Task: estimate the r2SCAN+rVV10 result for the (11-20) surface of rhombohedral cadmium sulfide (CdS) [R3m, rhombohedral] (terminated by CdS over CdS, from the bulk band edges).
Answer: VBM depth below vacuum 6.3 eV
In experiments on CdS (phase not stated), the ionisation energy is 7.26 eV (photothreshold).

Task: estimate the HSE06 result for the (10-11) surface of rhombohedral Sr3YFeO6 [R-3c, rhombohedral] (terminated by a half-occupied layer of Fe over O, from the bulk band edges).
Answer: VBM depth below vacuum 5.4 eV

Q: What does r2SCAN give for the (100) surface of orthorhombic KNaGeO3 [Pna21, orthorhombic] (terminated by Na (out of KNaGeO) over O, KGeO (out of KNaGeO), O, O and KNaGeO, from the bulk band edges)?
A: The VBM depth below vacuum is 4.7 eV.

Task: estimate the HSE06 result for the (100) surface of monoclinic CsSb2F7 [C2/c, monoclinic] (terminated by a half-occupied layer of Cs over F, from the bulk band edges).
Answer: VBM depth below vacuum 5.7 eV

Q: What does r2SCAN give for the (100) surface of orthorhombic calcium zirconate (terminated by 2 O over CaO, from the bulk band edges)?
A: The VBM depth below vacuum is 6.7 eV.

Q: What does r2SCAN give for the (21-30) surface of hexagonal ScGaO3 [P63cm, hexagonal] (terminated by a half-occupied layer of O over 0.5 Ga (out of ScGaO), a half-occupied layer of O, ScGa0.5O2 (out of ScGaO3) and ScGaO3, from the bulk band edges)?
A: The VBM depth below vacuum is 6.7 eV.

Q: What does r2SCAN give for the (110) surface of orthorhombic Ca3VN3 [Cmcm, orthorhombic] (terminated by Ca over N and Ca, from the bulk band edges)?
A: The VBM depth below vacuum is 2.2 eV.

Q: What does r2SCAN+rVV10 give for the (100) surface of triclinic C14H20CuN4O12Zn [P-1, triclinic] (terminated by O over H and HO, from the bulk band edges)?
A: The VBM depth below vacuum is 5.3 eV.

Task: estimate the HSE06 result for the (010) surface of LaP5 [P21/m] (ending in P over half a plane of P, half a plane of P, P and La2P2, from the bulk band edges).
Answer: VBM depth below vacuum 4.7 eV

Task: estimate the r2SCAN+rVV10 result for the (100) surface of monoclinic magnesium amidoborane monoammoniate (Mg(NH3)(H5BN)2) [P21/c, monoclinic] (terminated by a half-occupied layer of H over a half-occupied layer of H, N, a half-occupied layer of H and B, from the bulk band edges).
Answer: VBM depth below vacuum 5.3 eV

Task: estimate the r2SCAN result for the (010) surface of orthorhombic Rb2ZnH4 [Pnma, orthorhombic] (terminated by H over Rb2ZnH2, from the bulk band edges).
Answer: VBM depth below vacuum 5.2 eV

Q: What does r2SCAN give for the (110) surface of tetragonal strontium orthostannate (Sr2SnO4) [P42/ncm, tetragonal] (terminated by Sr2SnO4 over O, from the bulk band edges)?
A: The VBM depth below vacuum is 5.0 eV.

Q: What does HSE06 give for the (011) surface of orthorhombic Ba2TaO3N [Cmcm, orthorhombic] (terminated by Ba2TaO3N over Ba2TaO3N, from the bulk band edges)?
A: The VBM depth below vacuum is 3.7 eV.

Q: What does r2SCAN give for the (010) surface of Y2MoO6 [C2/c] (ending in 2 O over 2 O, 2 O and Y, from the bulk band edges)?
A: The VBM depth below vacuum is 7.1 eV.

Q: What does r2SCAN give for the (201) surface of tetragonal LiCa2C3H [P4/mbm, tetragonal] (terminated by a half-occupied layer of H over C, from the bulk band edges)?
A: The VBM depth below vacuum is 3.4 eV.

Q: What does HSE06 give for the (010) surface of FeAlF5 [Immm] (ending in F over FeAlF3, from the bulk band edges)?
A: The VBM depth below vacuum is 7.0 eV.